Ca₂GeO₄ (Pnma, #62), (010) facet by r²SCAN → surface energy 1.13 J/m²
BiGa₂S₄ (P4/nnc, #126), (100) facet by r²SCAN → ionization potential 6.53 eV
SrMg3In2 (C2/m) by r2SCAN+rVV10 → energy of formation -0.29 eV per atom
ZnInAsTe (Pmn21) by HSE → calculated least direct gap 1.16 eV, calculated band gap with spin-orbit coupling 0.96 eV